Within r2SCAN, FeRuP (Pnma) is found to have an E_f of -0.4 eV per atom. rhombohedral CsVCl6 (R-3m) was studied in r²SCAN+rVV10, where its E_f equals -1.6 eV per atom. Within PBE, trigonal PdCl2 (P-3m1) is found to have an E_f of -0.5 eV per atom. Experimentally, PdCl2 (phase not stated) has a formation enthalpy of -199 kJ/mol (298 K). trigonal CoBe5 (P-3m1) was studied in r2SCAN, where its E_f equals -0.1 eV per atom. tetragonal Cs3NbF8 (I-42m) was studied in r2SCAN, where its E_f equals -3.3 eV per atom. Within r2SCAN, rhombohedral ScRh2Al (R-3m) is found to have an E_f of -1.1 eV per atom. Within r²SCAN+D3, orthorhombic Br (Cmcm) is found to have an E_f of 0.1 eV per atom. Within r²SCAN+rVV10, rhombohedral KNbI3Br3 (R3m) is found to have an E_f of -1.0 eV per atom.